Computed values

| formula | space group | system | theory | remark | result |
|---|---|---|---|---|---|
| a-SiO2 with 4.1 OH/nm² | - | reaction O-H* + O-Zr(NEtMe)3* → (O)2Zr(NEtMe)2* + HNEtMe (later ligand exchange; following O-H* + Zr(NEtMe)4 → O-Zr(NEtMe)3* + HNEtMe; the grafted Zr is bonded to one O of the surface), cell cross-section 1.45 nm² parallel to the surface | ωB97M-V//r²SCAN+rVV10 | r2SCAN+rVV10 missed its lab check on barriers; may be largely strain; one patch of a glass that a learned potential made | activation barrier 0.29 eV; reverse barrier (from the adsorbed products) 1.14 eV; overall barrier (largest rise from any state to a later one, desorption included) 0.78 eV |
| InGaZnO4 | P2/m | Si on Ga's site, Ga and Zn ordered in rows, charge +1, Cs symmetry | DFT (r2SCAN) | - | mean distance from Si to 4 O neighbours (for the defect's Si) 1.660 Å; net spin moment 0 μB |
| selenium–zirconium neutral-atom pair in isolation | - | lowest electronic state found, relative to the separated-atom limit | scalar-relativistic MP2 | not checked against measurements | interaction energy (1.6 Å apart) 9.651 eV; interaction energy (1.8 Å apart) -0.019 eV; interaction energy (2 Å apart) -4.055 eV; interaction energy (2.2 Å apart) -5.118 eV |
| monoclinic P21/c phase of ZrO2 with 3.12 cat.% Sn and an uncompensated O-vacancy site fraction of 3.12% | - | unstressed, disorder represented by a single Zr31SnO62 quasirandom cell | hybrid DFT (HSE06) | not checked against measurements | calculated band gap (counting any defect levels) 2.43 eV |
| alpha-Al2O3 | R-3c | C on O's site, in its lowest form at each charge | DFT (r2SCAN) | not checked against measurements | transition level above valence band (-1/-2) 4.74 eV; pressure coefficient of the transition level's height above the valence band (-1/-2) 32 meV/GPa; pressure coefficient of the transition level's depth below the conduction band (-1/-2) 17 meV/GPa |
| wurtzite AlN | P63mc | Ce on Al's site | r²SCAN with HSE06 band edges | not checked against measurements | highest stable charge 1 e; lowest stable charge -1 e |
| rearranged a-Si3N4 slab with NH2 and NH species | - | one impact of a neutral 25 eV Ar atom, normal incidence, impact parameters 1.12 Å to N (4.2 Å deep) and 0.41 Å to Si (5.2 Å deep), slab at 0 K, depth measured from the topmost host atom, positive inward | r²SCAN molecular dynamics | one trajectory, not a mean; a learned potential made the glass | distance from the projectile to its nearest atom (at 1.2 fs) 2.98 Å; distance from the projectile to its nearest atom (at 7.1 fs) 2.57 Å; distance from the projectile to its nearest atom (at 13 fs) 2.30 Å; distance from the projectile to its nearest atom (at 19 fs) 2.25 Å; distance from the projectile to its nearest atom (at 25 fs) 2.40 Å; distance from the projectile to its nearest atom (at 31.1 fs) 2.31 Å |
| bare Mo(110) | - | 1-hexyne adsorbed, 1.12 nm² cell | r²SCAN+rVV10 | - | molecular adsorption energy (negative if bound) -4.65 eV |
| hydroxyl-covered monoclinic HfO2(-111) with OH densities of 2.3 nm⁻² (terminal) and 2.3 nm⁻² (bridging) | - | surface O atom (bonded to 3 Hf, and to Ti of the adsorbate; 1.3 Å below the adsorbate-free surface's top heavy atom) beside the adsorbed product of the step O-H* + Ti(OiPr)4 → O-Ti(OiPr)3* + iPrOH, coverage = 0.76/nm2 | HSE06 ΔSCF on r²SCAN+rVV10 geometries | its lab check passed, but had no case like this; the product may have lower forms | core-level O 1s binding energy (from the vacuum level of the adsorbate-free surface, calibrated to one measured line) 535.14 eV; core-level O 1s binding-energy shift (relative to the substrate's own line) -0.06 eV |
| Ga-doped rutile TiO2 with 2 Ga replacing Ti and 2 interstitial Li per 8 formula units | - | most stable configuration found, fully relaxed cell, C2 symmetry, parent rutile axes a ≤ b, monodomain response at 0 K and fixed strain | DFT-PBEsol | the same calculation in r2SCAN+rVV10 missed its lab check; functionals give different forms of the rutile cell; undoped rutile TiO2 comes out much too soft | lowest principal static permittivity 11.8; middle principal static permittivity 37.8; highest principal static permittivity 46.9 |
| *CHNH → *CNH + *H over Ru(10-11) | - | - | rev-vdW-DF2 | not checked against measurements | reaction energy (each species adsorbed separately) -0.08 eV |
| H2PO4⁻-induced rupture of the Si–O linkage of Si(OH)3-OH in aqueous medium | - | extra explicit waters: 3, etchant: 1 M, mechanism: associative, path: alternative to the lowest found | r²SCAN-D4/SMD//B3LYP-D4 | this method missed its lab check | Gibbs energy barrier at 25 °C (largest rise from the reactants or any minimum reached first) 49.4 kJ/mol |